Calculations on Rb2B2S7 [C2/c] with r2SCAN+rVV10 yield a field gradient Vzz (Rb) of 1.98 ×10²¹ V/m², a field gradient's asymmetry (Rb) of 0.34, a quadrupole coupling size (Rb) of 6.40 MHz, a highest NQR line (Rb) of 3.26 MHz, a field gradient Vzz (B) of -0.23 ×10²¹ V/m² and a field gradient's asymmetry (B) of 0.94.
With r²SCAN, we obtain for Ga2Mg4Zn [R-3m] an electrons per atom (filled shells, Zn 3d) of 10, a band centre from the Fermi level (filled shells, Zn 3d) of -7.71 eV, an electrons per atom (filled shells, Ga 4s) of 1.7, a band centre from the Fermi level (filled shells, Ga 4s) of -6.45 eV, an electrons per atom (filled shells, Ga 4p) of 3.8 and a band centre from the Fermi level (filled shells, Ga 4p) of -2.35 eV.
Calculations on AuF4 [Fdd2] with r²SCAN yield a shear modulus of 12.1 GPa, a Young's modulus of 32.0 GPa, a Poisson ratio of 0.32, a density of 6.52 g/cm³, a hydrostatic bulk modulus of 27.5 GPa and a universal anisotropy index of 2.9.
Calculations on MnAuO3 [P21/m] with r2SCAN+U shifted to the HSE06 gap yield an onset of direct absorption at 1 per μm of 3.01 eV, a calculated onset above band gap of 0.24 eV, an onset of direct absorption at 10 per μm of 3.63 eV, a direct absorption at 589 nm of 0.00 per μm and an efficiency of an ideal solar cell 0.5 μm thick by direct absorption of 4.3 %.
Calculations on O6Pd2Rh [P42/mnm] with r²SCAN yield a mean spins with what they induce (Rh) of 1.62 μB.
With r2SCAN+rVV10, we obtain for C24H38Br2NiO2P2 [P-1] a calculated least direct gap of 1.95 eV.
With r²SCAN, we obtain for Au6CrMg [P4/mmm] a mean interband ε2 from 800 to 2500 nm of 38.
Calculations on Co3FeS8 [R-3] with r²SCAN yield a states at the Fermi level per eV per atom of its element (Co 3d) of 0.54, a states at the Fermi level per eV per atom of its element (Fe 3d) of 0.35 and a states at the Fermi level per eV per atom of its element (S 3p) of 0.18.